{"compound": "AgZn2InSe4", "space_group": "I-42m", "method": "SevenNet-0 (machine-learned potential)", "lowest q = 0 optical phonon frequency ν_opt (minus sign if imaginary) [1/cm]": 41.19}